Computed values

DFT-PBEsol run on (101) surface of α-cristobalite SiO2 with 4.9 Q³ silanols/nm², band of the antisymmetric Si-O stretch of O bonded to two Si (2 modes per cell) at the reacting site after the step O-H* + SiPh(OMe)3 → O-SiPh(OMe)2* + MeOH, 1.6 nm² cell (remark: not checked against measurements; another conformer than in r2SCAN+rVV10; the product may have lower forms) finished: IIR per cell (E ⊥ surface) = 270 km/mol